Calculated properties

crystal  space group  system  functional  remark  result
amorphous ternary oxide containing indium and gallium in a mole ratio of 1 to 5  -  O atom (bonded to 3 Ga; 3.52 Å from the defect) at interstitial H (charge -1; as a hydroxyl; nearest metals Ga at 2.2 Å, Ga at 2.3 Å, In at 2.7 Å, Ga at 3.3 Å and Ga at 3.6 Å)  DFT (r2SCAN)  not checked against measurements; a learned potential made the glass; the structure isn't a minimum in HSE06; it may ionize in a larger cell; metals trap two of the electrons, and in HSE06 such forms are almost never as stable as charge +1; without the cell's charged background, about 0.2 eV higher per unit of positive charge; with the core hole its sign may differ  initial-state ΔBE(O 1s) vs. the O mean in the defect-free film -0.26 eV; change in the atom's initial-state O 1s binding energy on introducing the defect -0.03 eV
near-interfacial V_O in model 2 of an amorphous HfO2/SiO2 bilayer, both layers amorphous  -  2.6 Å into the amorphous HfO2 from interface 1, total charge 0, reaction: the O vacancy + H2 → 2 H on its cations  RPBE  one path at one site in one model; the products have a lower arrangement; not checked against measurements  back-reaction barrier, Eb,rev 2.35 eV; reaction energy -1.79 eV
amorphous ternary oxide containing gallium and zinc in a mole ratio of 5 to 1  -  O atom (bonded to 3 Ga at 1.83 to 2.02 Å), quenched structure 5, no defects  LAK on r2SCAN geometries  such values missed their lab check; a learned potential made the glass  ¹⁷O quadrupolar coupling constant C_Q 5.38 MHz
layered hexagonal phase of AlN containing beryllium at 8.33% and titanium at 8.33% of the cation sites, constrained to stay flat  -  relaxed lattice parameters and positions (zero stress), one Al40Be4Ti4N48 SQS, no configurational averaging  r2SCAN+rVV10  -  V per cation 19.39 Å³; c-to-a ratio 1.279
(001)Si/Al2O3 structure  -  Al atom (bonded to 4 O at 1.72 to 1.95 Å; 3.6 Å from the defect's centre; 3.0 Å into the amorphous Al2O3 from the interface) at a Si dangling bond (backed by two Si and one O) (charge +1; 0.1 Å into the Si from the interface) in a stack  r2SCAN ΔSCF on HSE06 geometries  atoms' shifts narrowly missed their lab check; one small model of the interface; the frozen core made Al's shifts 12% off in test molecules  aluminum 2p binding energy minus its average over the interior of the amorphous Al2O3 lacking the defect 0.77 eV
N/CoAl(110) (Al/Co termination, O precoverage 14.3 nm⁻²)  -  supercell area of 0.91 nm²  RPBE//rev-vdW-DF2  the same calculation in rev-vdW-DF2 missed its lab check on clean surfaces; the surface itself rearranges; the layer rearranges into a lower form than its reference; an adsorbed state may be short-lived; may include a further rebuilding of the surface; the layer is metastable  formation energy with NH3(g) and H2(g) as reference states 1.21 eV; shift in adsorption energy vs. the clean surface (positive if weaker) 0.60 eV
amorphous ternary oxide containing indium and gallium in a mole ratio of 1 to 2  -  O atom (neighbours Ga at 1.92 Å (which has 5 O), In at 2.13 Å (6 O), In at 2.14 Å (6 O), In at 2.38 Å (6 O)), defect-free, melt-quenched sample 3, broadened by 1 eV, energy scale aligned to the experimental peak of ZnO  LAK with a full core hole on r2SCAN geometries  not checked against measurements; a learned potential made the glass  O K-edge absorption cross section at the 1st of 4 peaks 1.00 Mb; O K-edge XANES peak height (absolute cross section, 2nd of 4 peaks) 0.68 Mb; O K-edge XANES peak cross-section (peak 3 of 4) 0.84 Mb; σ_abs at the 4th of 4 O K-edge maxima 0.39 Mb
adsorbed CH2N → adsorbed CH2 + adsorbed N on θ-CuAl2(101) with Al/Cu termination  -  -  rev-vdW-DF2  -  C-N bond length in the transition state (breaking bond) 2.19 angstrom; magnitude of the imaginary vibrational wavenumber at the saddle point, slab kept rigid 481 1/cm; Q_ads^TS (Bader, net) -2.69 e; ZPVE correction to the forward barrier height -0.12 eV
amorphous ternary oxide containing gallium and zinc in a mole ratio of 2 to 1  -  O atom (bonded to 3 Ga; 4.00 Å from the defect) at an O vacancy holding one H (charge +1; as H on metal; the missing O was bonded to 3 Ga; nearest metals Ga at 1.8 Å, Ga at 1.9 Å, Ga at 2.8 Å, Ga at 3.5 Å and Ga at 3.7 Å)  DFT (r2SCAN)  such values missed their lab check; a learned potential made the glass; includes a lasting rearrangement of the glass  ¹⁷O quadrupolar coupling constant C_Q 5.62 MHz; quadrupolar asymmetry parameter ηQ 0.30
(100) facet of LiF  -  reaction Li(OH)* → Li vacancy + Li(OH)(g) at a top Li atom (originally bonded to 5 F), 1.18 nm² supercell  r2SCAN+rVV10  not checked against measurements  desorption energy of the volatile etch product 3.94 eV
4H-silicon carbide  P63mc  magnesium-silicon pair (Mg_{Si}–Si_{C}), lowest-energy structure taken separately for each charge  hybrid DFT (HSE06)  a charge isn't stable at this strain; not checked against measurements  CTL (0/-1) referenced to the valence band edge, -2% in-plane biaxial strain on (001) 1.362 eV
the reaction Hf(CH3NCH2)* → Hf* + CH3NCH2* on Si-terminated HfSi(210) (axes b < c < a)  -  -  r2SCAN+rVV10//rev-vdW-DF2  this method puts whole depositions too far uphill  reaction energy for separately adsorbed reactants and products 1.30 eV
ZnInGaO4 (indium gallium zinc oxide)  R3m  cadmium replacing indium (Cd_{In})  DFT (r2SCAN)  this charge state isn't settled  cadmium Bader net charge at a total defect charge of +1 1.30 e
unsupported (011) nanosheet comprising 8 cationic layers of antipolar Pbca-Hf0.5Zr0.5O2  -  Miller indices referred to a 10.0 × 5.2 × 5.1 Å cell, alternating Hf and Zr planes, 3 H2O adsorbed per 73 Å² cell on each surface  one-shot HSE06 on r2SCAN+rVV10 orbitals and geometries  not checked against measurements; sensitive to the arrangement of H  ionisation potential shift relative to the clean slab (measured from the bulk valence band maximum, averaged over the two faces) -0.10 eV
TiSi2O6 (amorphous)  -  reaction Si-O + NH3 → Si-NH2 + H-O of one molecule with one Si-O bond, lowest of all such bonds tested  rev-vdW-DF2 on r2SCAN+rVV10 geometries  barely checked against measurements; a learned potential made the glass; probably about 0.2 eV too low, to judge by coupled cluster on molecules; the search is unsure in glasses with a metal  ΔE‡ (relative to the separated gas molecule and glass) -0.13 eV
cleavage of the Sn–O bond between Sn(OH)3 and OIn(OH)2(H2O) by HF2⁻ in aqueous solution (cluster model, In/Ga/Zn/Sn oxide such as IGZO or ITO)  -  3 extra explicit H2O, [etchant] = 1 M, incoming ligand coordinates to the metal first  ωB97M-V/SMD//B3LYP-D4  this method missed its lab check; the metal has fewer neighbors than in many solids, so may react far more easily than its film; the metal may hold too few waters; ωB97M-V's barriers on metals are below measured ones; forms with a further bridge, which can be much lower, were left out  continuum solvation component of the Gibbs free energy barrier at 25 °C 35.4 kJ/mol; ΔZPE‡ at 25 °C 3.6 kJ/mol; thermal enthalpy contribution to the Gibbs free energy of activation at 25 °C -2.7 kJ/mol; entropic barrier −TΔS‡ at 25 °C 4.7 kJ/mol